First-principles data

La2NiCuGe2 (P-6m2, No. 187), -1% isotropic strain within the (0001) plane by PBEsol -> mean atomic volume 20.7 Å3/atom